When the reaction [C6H5S]* + MoO2Cl2 → Cl* + [C6H5S]MoO2Cl at a full inhibitor layer of benzenethiol (bound by PhSH + OH* → C6H5S* + H2O; 2.7 per nm²), less one molecule per cell, on amorphous Al2O3 with 7.2 OH per nm² (1.11 nm² cell, gas at 10 Pa) is calculated with transition-state theory on ωB97M-V//r2SCAN+rVV10 (remark: not checked against measurements; from a constrained structure, not a true saddle; one patch of a glass that a learned potential made; the slab has a lower form; the true top may be higher; with estimated vibrations), the Arrhenius activation energy of the reaction from the adsorbed state (400 °C) is 0.78 eV, the log10 of the rate constant of the reaction from the adsorbed state in s⁻¹ (400 °C) is 7.4, the log10 of the reverse rate constant in s⁻¹ (400 °C) is 9.2 and the log10 of the reaction probability per collision (400 °C) is -1.5.